* O on P's site in free-standing monolayer phosphorene: rev-vdW-DF2 (remark: not checked against measurements) formation energy when neutral (from O2 gas and black P) -0.89 eV, formation energy when neutral (with P from the monolayer itself and the rest from the elements) -0.79 eV
* Ni_S point defect in suspended monolayer 2H-WS<sub>2</sub>: rev-vdW-DF2 (remark: a lower bound, as the guest's own compounds aren't counted; not checked against measurements) energy of formation when neutral, tungsten-rich, taking nickel from its fcc crystal 2.14 eV, energy of formation when neutral, sulfur-rich, taking nickel from its fcc crystal 3.39 eV
* nickel adatom on free-standing single-layer 1T-SnS<sub>2</sub>: rev-vdW-DF2 (remark: not checked against measurements) zero-charge defect formation energy, bulk fcc nickel reservoir 0.21 eV
* Pt on Mo's site in free-standing monolayer 2H-MoTe2: r2SCAN+rVV10 (remark: a lower bound, as the guest's own compounds aren't counted; not checked against measurements) energy of formation when neutral, molybdenum-rich, taking platinum from its fcc crystal 2.02 eV, energy of formation when neutral, tellurium-rich, taking platinum from its fcc crystal 1.36 eV
* Ge on Mo's site in free-standing monolayer 2H-MoS2: rev-vdW-DF2 (remark: not checked against measurements) formation energy when neutral (from diamond-structure Ge and bcc Mo) 5.22 eV
* Cu_Mo point defect in suspended monolayer 2H-MoSe<sub>2</sub>: rev-vdW-DF2 (remark: not checked against measurements) neutral formation energy relative to fcc Cu and bcc Mo 4.94 eV
* vanadium on Se's site in free-standing monolayer 2H-WSe<sub>2</sub>: r2SCAN+rVV10 (remark: a lower bound, as the guest's own compounds aren't counted; not checked against measurements) ΔE<sub>f</sub>, neutral charge state, W-rich, V supplied by bcc V 3.10 eV, ΔE<sub>f</sub>, neutral charge state, Se-rich, V supplied by bcc V 3.91 eV
* monolayer 1T-HfSe<sub>2</sub> (free-standing) containing OH_Se: r2SCAN+rVV10 (remark: depends on the cell's size; not checked against measurements) formation energy when neutral (from O2 gas, H2 gas and solid Se) -1.89 eV
* freestanding GaTe monolayer with one Ga vacancy: r2SCAN+rVV10 (remark: not checked against measurements) neutral defect formation energy relative to bulk Ga 2.21 eV, E<sub>form</sub> of the neutral defect, Ga-rich 2.21 eV, E<sub>form</sub> of the neutral defect, Te-rich 1.49 eV
* Ge_In in free-standing monolayer InSe: HSE06 (remark: a lower bound, as the guest's own compounds aren't counted; not checked against measurements) ΔE<sub>f</sub>, neutral charge state, In-rich, Ge supplied by diamond-cubic Ge 1.79 eV, ΔE<sub>f</sub>, neutral charge state, Se-rich, Ge supplied by diamond-cubic Ge 0.50 eV
* substitutional W on the S site of freestanding single-layer Janus WSSe (2H phase): rev-vdW-DF2 (remark: not checked against measurements) energy of formation of the charge-neutral defect, using elemental bcc W and α-phase S as references 6.79 eV
* Nb_Pt defect in a free-standing 1T-PtSe<sub>2</sub> monolayer: rev-vdW-DF2 (remark: a lower bound, as the guest's own compounds aren't counted; not checked against measurements) ΔE<sub>f</sub>, neutral charge state, Pt-rich, Nb supplied by bcc Nb -0.51 eV, ΔE<sub>f</sub>, neutral charge state, Se-rich, Nb supplied by bcc Nb -1.38 eV